Calculated properties

PBEsol gives trigonal Hf2TiN3 [P-3m1] (in the unit cell of Hf2TiC3) an intrinsic resistivity at 300 K of 27 uOhm cm.

MACE-MPA-0 (machine-learned potential) predicts that rhombohedral GaBAsSb [R3m] has a VRH shear modulus G of 36.16 GPa, a polycrystalline Young's modulus (Hill) of 92.91 GPa, an elastic modulus C11 of 127.8 GPa, an elastic modulus C12 of 50.01 GPa, an elastic modulus C13 of 39.66 GPa and an elastic modulus C33 of 133.5 GPa.

PBEsol gives hexagonal WVN2 [P-6m2] (in the unit cell of TaVN2) a mean density of states in a window of roughly ±0.2 eV centred on EF of 0.498 states/eV per atom and an average band velocity magnitude at EF of 4.295 10⁵ m/s.

HSE06 gives BaSr3O4 [Pm-3m] (remark: doubtful: it includes the strain energy of another functional's geometry) an excess enthalpy over a mechanical mixture of Fm-3m SrO and Fm-3m BaO of 37.73 meV/atom.